First-principles data

CCSD(T)//ωB97X-D3(BJ) gives the reaction BF<sub>2</sub>(OH<sub>2</sub>)(g) → BF(OH<sub>2</sub>)(g) + F(g) (remark: not checked against measurements; a ligand is only loosely held, with no true bond) a BDE at 0 K of 4.87 eV.

ωB97M-V//ωB97X-D3(BJ) gives the reaction CHF<sub>2</sub>(g) → CF<sub>2</sub>(g) + H(g) (remark: not checked against measurements) a BDE at 0 K of 2.62 eV.

CCSD(T)//ωB97X-D3(BJ) gives the gas-phase dissociation PEt2 → PEt + C2H5 (remark: not checked against measurements) a BDE at 0 K of 2.76 eV.

ωB97M-V//ωB97X-D3(BJ) gives the reaction WHCl<sub>3</sub>(g) → WCl<sub>3</sub>(g) + H(g) (remark: not checked against measurements) a BDE at 0 K of 2.82 eV.